Within RPBE at r2SCAN's lattice, the boron–vacancy complex (BMg–VO) in MgO (charge +2, Cs symmetry, local vibrational mode: the 2nd highest of 4) (remark: its lab check passed, but had no case like this) is found to have a mode frequency (harmonic) of 1114 1/cm.
The reaction PH2C(CH3)3(g) → PH2* + C(CH3)3* (dissociative adsorption) at the two atoms of one dimer (bare Si and bare Si) on otherwise H-covered Si(001)-2×1 (2.36 nm² cell) was studied in r2SCAN+rVV10, where its new P-Si bond length in the product equals 2.28 Å and its new C-Si bond length in the product equals 1.93 Å.
The reaction O-SiHCl2* + H2O → O-SiCl2(OH)* + H2 (co-reactant's ligand exchange; following O-H* + SiHCl3 → O-SiHCl2* + HCl; the grafted Si is bonded to one O of the surface) on α-cristobalite SiO2(101) with 4.9 single silanols per nm² (1.63 nm² cell) was studied in transition-state theory on HSE06-D3(BJ)//r2SCAN+rVV10 (remark: r2SCAN+rVV10 missed its lab check on barriers), where its base-10 logarithm of the forward reaction rate (s⁻¹ per vacant site) for the gaseous reactant at 1 Torr and 100 °C equals -7.7, its base-10 logarithm of the forward reaction rate (s⁻¹ per vacant site) for the gaseous reactant at 1 Torr and 200 °C equals -6.0, its base-10 logarithm of the forward reaction rate (s⁻¹ per vacant site) for the gaseous reactant at 1 Torr and 300 °C equals -4.9, its base-10 logarithm of the forward reaction rate (s⁻¹ per vacant site) for the gaseous reactant at 1 Torr and 400 °C equals -4.1, its decadic logarithm of the unimolecular rate constant (s⁻¹) for reaction of the adsorbed complex at 100 °C equals -5.7 and its decadic logarithm of the unimolecular rate constant (s⁻¹) for reaction of the adsorbed complex at 200 °C equals -2.2.
The aluminum–tungsten complex (AlHf–WHf) in m-HfO₂ (charge -1, spin 1, about C1 symmetry, nucleus: Hf with 7 O at 2.03 to 2.27 Å, 3.3 Å from the atom with the most spin) was studied in PBEsol on HSE06 geometries (remark: hardly checked against measurements for such a metal; the isotropic part lacks core polarization), where its ¹⁷⁷Hf Fermi contact hyperfine interaction equals 5.57 MHz and its ¹⁷⁷Hf anisotropic hyperfine parameter b (A∥ = a + 2b) equals 0.24 MHz.
Cl transfer from adsorbed Si₂Cl₆ to the surface, leaving adsorbed SiCl₂SiCl₃, on Si-terminated C54-TiSi₂(111) already bearing 8.8 CH₃ per square nanometer (slab cell with a surface area of 1.36 nm²) was studied in harmonic transition-state theory on r2SCAN+rVV10//rev-vdW-DF2 (remark: the same calculation in rev-vdW-DF2 missed its lab check on clean surfaces' barriers; the surface itself rearranges; may include a further rebuilding of the surface; the barrier may be too low, as DFT didn't follow the whole path; may be too fast, as any rise to the separated fragments isn't counted), where its log10 of the rate constant of the forward reaction in s⁻¹ at 200 °C equals -5.3, its log10 of the rate constant of the forward reaction in s⁻¹ at 300 °C equals -2.1, its log10 of the rate constant of the forward reaction in s⁻¹ at 400 °C equals 0.1 and its log10 γ (reaction probability per gas-phase collision with the surface, no blocking by the layer, 300 °C) equals -15.5.
P42/mnm SnO₂ containing 5.7×10²⁰ S atoms/cm³ in place of 1.04% of the O atoms (neutral dopant superlattice, lattice fixed at the undoped r2SCAN value, C_s site, without SOC) was studied in LAK on r2SCAN geometries (remark: not checked against measurements; another form is close in energy, and other methods may prefer it), where its conduction-band velocity normalised to the undoped value, after correction for supercell folding, at the energy to which one electron per dopant would fill the band equals 0.99, its spectral weight of the unfolded conduction band at the level corresponding to one electron per dopant equals 99 %, its sulfur admixture in the conduction band at the level reached if each dopant gave one electron equals 0.7 % and its pre-doping CB weight on the replaced atom at E_F for 1 e⁻ per dopant equals 0.4 %.
An In atom (with a share of the trapped electrons; neighbours O at 2.10, 2.11 and 2.13 Å; nearest metal In at 2.76 Å; 1.49 Å from the defect) at an O vacancy with one H 3.4 Å away (charge -1; as H on metal; the missing O was bonded to 3 In and 1 Ga; the metals nearest to the vacant site are In at 1.5 Å, In at 2.0 Å, Ga at 2.2 Å, In at 3.3 Å and Ga at 3.6 Å) in In-Ga-O in the amorphous phase (In:Ga at. ratio 1:1) was studied in r2SCAN (remark: a learned potential made the glass; metals trap two of the electrons, and in HSE06 such forms are almost never as stable as charge +1), where its increase in s-electron count within the atomic sphere relative to the same atom without the defect equals 0.15.
Mercury replacing titanium (HgTi) in rutile O₂Ti (P4₂/mnm) (charge -1, spin 1/2, about Ci symmetry, nucleus: Ti with 6 O at 1.91 to 1.99 Å, 3.56 Å from the atom with the most spin, mean of 2 alike) was studied in HSE06 (remark: this charge is never the stable one), where its principal value of A(⁴⁷Ti) with the smallest magnitude equals 0.08 MHz, its principal value of A(⁴⁷Ti) with the second-largest magnitude equals 0.37 MHz, its largest-magnitude principal value of the ⁴⁷Ti hyperfine tensor equals -0.75 MHz and its core-polarization contribution to the ⁴⁷Ti isotropic hyperfine coupling equals 0.01 MHz.
Within optB88-vdW//rev-vdW-DF2, the reaction Ru(Me-amd)2(CO)2* → Ru(Me-amd)2(CO)* + CO* on Ru(10-15) precovered with 5.9 CH3 per nm² (1.69 nm² cell, Me-amd: N,N'-dimethylacetamidinate) (remark: the same calculation in rev-vdW-DF2 missed its lab check on clean surfaces' barriers; the saddle has no imaginary mode on a rigid slab; the layer rearranges into a higher form than its reference, and a lower one may exist; the search may have missed a lower arrangement of the layer) is found to have a saddle-point energy with respect to the gaseous reactant of -1.64 eV and a change in transition-state energy from the clean surface, with both energies relative to the gas of 3.43 eV.
Within r2SCAN+rVV10, the reaction O-H* + SiH2(NMe2)2 → O-SiH2(NMe2)* + HNMe2 (first ligand exchange) on hydroxylated Al₂O₃(0001) of the α phase, with 15.3 bridging OH groups per nm² (A_cell = 1.37 nm²) is found to have a newly formed Si–O bond distance in the final state of 1.63 Å.
Within r2SCAN on r2SCAN+rVV10 geometries, an isolated slab with 6 metal-atom layers built from bulk antipolar Pbca ZrO₂ in the (001) orientation (clean surfaces, biaxial strain ε = -1.5%, indices of the 10.1 × 5.3 × 5.1 Å bulk cell) (remark: not checked against measurements; it may have no barrier to the lower form; only metastable) is found to have an E_surf (mean of both faces, relative to the equally strained crystal) of 1.8 J m-2, a relative energy (unstrained monoclinic P21/c bulk taken as zero) of 547.7 meV per cation and an absolute electrostatic potential energy difference between the vacuum regions on either side of the slab of 0.00 eV.
diffusion of the interstitial C along the (114)[1-10] symmetric tilt grain boundary in C11b WSi2 was studied in RPBE (remark: not checked against measurements), where its defect segregation energy, E_seg, from the WSi₂ bulk to the boundary (negative for attraction) equals -2.53 eV.
The beryllium–fluorine complex (Be_{Si}–Fᵢ) in 4H-CSi (4H polytype, charge -1, on the Si site with 4 C at 1.89 to 1.90 Å, atom: F with 1 C at 1.46 Å and 1 Be at 1.54 Å, part of the defect) was studied in HSE06 ΔSCF on r2SCAN geometries (remark: such values missed their lab check, which had only other elements), where its F 1s core-level binding energy shift relative to substitutional F on the C site in charge state +1 equals -1.23 eV.
an O vacancy near the interface of orthorhombic HfO2(100) on amorphous SiO2 (3.0 Å into the orthorhombic HfO2 from interface 1, total charge 0, reaction: among the atoms of the O vacancy + H2, a step that breaks Hf-H and forms Hf-H and Hf-H) was studied in r2SCAN (remark: one path at one site in one model; a more direct path may be much lower; a doubtful saddle; no saddle lies above both ends; not checked against measurements), where its saddle-point energy relative to the neutral site and H₂ at infinite separation equals -0.54 eV.
Within r2SCAN, an extra Ge atom in amorphous NbN (relaxed from the largest voids, mean over sites) (remark: a learned potential made the glass) is found to have a Bader charge of Ge at its equilibrium site of -0.23 e, a Bader volume of Ge at its equilibrium site of 17.8 Å³, a local magnetic moment of Ge in the relaxed position of 0 μB and a first-neighbour distance of the Ge atom at its local energy minimum of 2.13 Å.
Within PBEsol on r2SCAN geometries, an extra Mo atom in amorphous GeSe (charge 0, mean over cells' lowest sites) (remark: not checked against measurements; a learned potential made the glass) is found to have a solution energy with respect to elemental bulk Mo of 0.29 eV and a solution energy referenced to the isolated Mo atom of -6.82 eV.
A substitutional tantalum atom (TaGe) in Ge (+1 charge state, Ta relaxes to an interstitial-like position next to the vacated site) was studied in PBEsol (remark: from a small supercell, whose images affect the defect strongly; the host's gap nearly or wholly closes in this functional; the force constants are rough; sensitive to a small gap between the defect's levels), where its Ta self-force constant along the softest principal axis equals 11.2 eV/Å², its intermediate principal on-site spring constant k_mid of tantalum equals 13.5 eV/Å² and its on-site spring constant k_max of tantalum in the direction of greatest stiffness equals 15.1 eV/Å².
An O atom (neighbours Ga at 1.82 Å (which has 4 O), In at 2.11 Å (6 O), In at 2.14 Å (6 O); 3.88 Å from the defect) at an O vacancy (charge 0; the missing O was bonded to 1 In and 2 Ga; nearest metals Ga at 1.6 Å, Ga at 1.8 Å, In at 2.2 Å, Ga at 3.2 Å and Ga at 3.5 Å) in In-Ga-O in the amorphous phase (In:Ga at. ratio 1:2) was studied in r2SCAN with a full core hole (remark: such values missed their lab check; a learned potential made the glass), where its ΔE_onset (O K-edge XAS, relative to the same atom without the defect) equals -0.44 eV and its O K-edge absorption centroid shift relative to the same atom without the defect equals -0.18 eV.
A Ti atom (in C6H18N3Ti; bonded to 3 N, and to 3 N of the surface) of reacted Ti(NMe2)4 (split into C6H18N3Ti (on N and Si) and C2H6N (on Si)) on clean β-Si₃N₄(0001) surface (areal coverage of 0.67 per square nanometer) was studied in HSE06 ΔSCF on r2SCAN+rVV10 geometries (remark: not checked against measurements; the surface is metastable, as it has a lower form; other products may be lower; less sure, as electrons probably drifted into a level that the hole pulls down; less sure for a transition metal in a compound), where its core-level Ti 2p3/2 binding-energy shift (relative to Ti bonded to 4 N in gaseous Ti(NMe2)4) equals 1.92 eV.
Within HSE06 on r2SCAN geometries, an O atom (bonded to 1 Ga and 3 Zn; 3.71 Å from the defect) at interstitial H (charge -1; as a hydroxyl; nearest metals Ga at 2.4 Å, Zn at 2.4 Å, Zn at 2.5 Å, Zn at 2.6 Å and Zn at 2.7 Å) in Ga-Zn-O in the amorphous phase (Ga:Zn at. ratio 1:2) (remark: such values missed their lab check; a learned potential made the glass; metals trap two of the electrons, and in HSE06 such forms are almost never as stable as charge +1) is found to have a nuclear quadrupole coupling constant C_Q of ¹⁷O of -1.91 MHz.
Al3Sc (Pm-3m) (L12 structure, under a constant hydrostatic pressure of 4 GPa, in tension along [111], other stresses relaxed, stress and strain counted from the hydrostatic state) was studied in r2SCAN (remark: past the first instability in r2SCAN), where its interatomic distance for the most elongated Al–Al neighbor pair under 32.5% tensile strain equals 3.478 Å.
Within r2SCAN+rVV10, HfO₂, tetragonal, S.G. P42/nmc, cation sites 3.12% La and 3.12% P (fully relaxed, single Hf₃₀LaPO₆₄ SQS) (remark: the tetragonal cell is distorted, and is tetragonal only on average) is found to have a CN_eff(O) of 3.1 and an average bond length l_av of O of 2.098 Å.
Within r2SCAN on HSE06 geometries, the carbon–vacancy complex (CB–VN) in h-BN (P6₃/mmc) (q=-1, S=1/2, approx. C1, expt. lattice) (remark: this charge is never the stable one) is found to have a total spin population on the B atoms of 0.17 electrons, a total spin population on the C atoms of 0.62 electrons and a total spin population on the N atoms of 0.21 electrons.
An Al atom (bonded to 3 Cl, and to 3 O of the surface) of intact adsorbed AlCl3 on AlN(0001) with OH (θ = 3/4) and H₂O (θ = 1/4) coadsorbed on separate top-layer Al atoms (areal coverage of 1.00 per square nanometer) was studied in r2SCAN ΔSCF on r2SCAN+rVV10 geometries (remark: its lab check passed, but had no case like this; the slab has an unscreened polarization field; the surface is metastable, as it has a lower form; the slab's own field lowers the top's lines by roughly 0.55 eV against the substrate's; its calibration, in a metal, may not carry over; a bond of the surface opens), where its binding energy E_b of the aluminum 2p3/2 level with respect to the vacuum level of the surface without adsorbates (calibrated to one measured line) equals 79.34 eV.